SCAN run on titanium oxide TiO2 (P42/nmc), at a pressure of 10 GPa (remark: doubtful: it includes the strain energy of another functional's geometry) finished: enthalpy relative to the P21/c structure = 91.67 meV/atom